First-principles data

crystal, symmetry, case, theory, remark, result, experiment
monoclinic intermetallic Au2SnCuIn2, C2, -, MACE-MPA-0 (machine-learned potential), -, formation energy -0.05 eV/atom, -
orthorhombic magnesium rhodium boride (MgRh3B), Amm2, -, HISS, -, volume 12.9 Å³ per atom, -
trigonal indium gallium aluminum antimonide (In3Ga2AlSb6), P3m1, -, PBEsol, -, single-crystal elastic constant C44 18.78 GPa; Poisson's ratio (Voigt–Reuss–Hill average) 0.281; calculated Vickers hardness (empirical relation) 3.587 GPa; longitudinal wave speed cL in a polycrystal 3.794 km/s; isotropic aggregate VS 2.093 km/s; Debye temperature (elastic) 219.4 K, -
orthorhombic ordered Sc0.5In0.5N, Pmn21, -, PBEsol, -, orientationally averaged effective hole mass (harmonic average) 1.095 m₀; Voigt–Reuss–Hill shear modulus 45.94 GPa; E_VRH 124.4 GPa; Poisson's ratio (Voigt–Reuss–Hill average) 0.354; longitudinal wave speed cL in a polycrystal 6.194 km/s, -
Ti4Co3Cu, Pmmm, -, MVS, -, N(E) within ~0.2 eV of EF 0.671 states/eV per atom; spin polarization near the Fermi level 56.50 %; highest spin moment of any atom 1.407 Bohr magnetons, -
tetragonal Cs2Li4Br5Cl, I-42m, -, PET-OMat-S+D3(BJ) (machine-learned potential), without LO-TO splitting, maximum zone-center phonon frequency (no LO-TO splitting) 392 cm-1, -
tetragonal RbCaH2F, P4/mmm, "+1.6% strain along the [100] axis, no transverse cell relaxation", r2SCAN, -, mean nearest-neighbor separation 2.432 Å; shortest Ca nearest-neighbour distance 2.232 Å; distance from Ca to its farthest first-shell neighbor 2.282 Å, -
TlSbF6, R-3m, +4.5% shear strain between [1-100] and [11-20], r2SCAN, -, lowest optical-branch frequency at the BZ center (negative for an imaginary mode) -46.15 cm-1; mean electronic dielectric constant ε∞ 2.369; static refractive index n(0) averaged over directions 1.539, -
InGaB4N6, Cm, -, PBEsol, doubtful, mean electronic dielectric constant ε∞ 5.929; static refractive index n(0) averaged over directions 2.435, -
orthorhombic intermetallic NbAuLi, Cmme, -, r2SCAN, -, lowest optical-branch frequency at the BZ center (negative for an imaginary mode) 39.18 cm-1, -
tetragonal lead selenide (PbSe2), I4/mcm, at 1 gigapascals, r2SCAN, -, calculated bandgap 0.00 eV, -
cubic intermetallic ScZrW4, F-43m, -, vdW-DF3-opt2, -, lowest optical-branch frequency at the BZ center (negative for an imaginary mode) 128.1 cm-1, -
monoclinic indium gallium aluminum nitride (InGaAlN3), Cm, +1.6% (010) biaxial strain, r2SCAN, -, distance from Al to its farthest first-shell neighbor 1.925 Å; strain along the (010) plane normal -0.873 %, -
CsNaI2, P4/nmm, -, HSE06, -, calculated bandgap 4.30 eV, -
hexagonal Hf4ZnC2S, P-6m2, in the Hf4ZnN2S lattice, vdW-DF2, -, N(E) within ~0.2 eV of EF 0.525 states/eV per atom, -
rutile SnO2, P42/mnm, +0.75% (100) biaxial strain, PBEsol+D3(BJ)-ATM+SOC, -, lowest optical-branch frequency at the BZ center (negative for an imaginary mode) 99.71 cm-1, -
CdHgSTe, Cm, -, r2SCAN, -, average distance between Hg and its 4 nearest neighbours 2.692 Å, -
monoclinic intermetallic V2Pd8NiRu, C2/m, [010] axis strained uniaxially by +0.8%, r2SCAN+SOC, -, N(E) within ~0.4 eV of EF 1.054 states/eV per atom, -
CuBS2, I-42d, +1% biaxial strain in the (110) plane, r2SCAN, -, lowest optical-branch frequency at the BZ center (negative for an imaginary mode) 101.5 cm-1; mean electronic dielectric constant ε∞ 7.769; static refractive index n(0) averaged over directions 2.787, -
CdHfN2, I-42d, -, PBEsol, -, single-crystal elastic constant C33 178.1 GPa; single-crystal elastic constant C44 56.88 GPa; Poisson's ratio (Voigt–Reuss–Hill average) 0.366; longitudinal wave speed cL in a polycrystal 4.710 km/s; isotropic aggregate VS 2.167 km/s; Debye temperature (elastic) 293.1 K, -
orthorhombic magnesium niobium oxide (Mg2NbO3), Immm, in the Mg2VO3 lattice, HSE06, -, calculated bandgap 0.00 eV, -
rhombohedral LiSbTe2, R-3m, -, PET-OMAD-S+D3(BJ) (machine-learned potential), -, volume 25.6 Å³ per atom, -
wurtzite AlSb, -, +1.5% (0001) biaxial strain, PBEsol, -, calculated bandgap 0.74 eV, "unstrained AlSb (phase not stated): band gap 1.6 eV (indirect, conduction minimum at X)"
orthorhombic sodium beryllium sulfide (Na2BeS2), Ibam, -, mBEEF, -, calculated bandgap 4.66 eV, -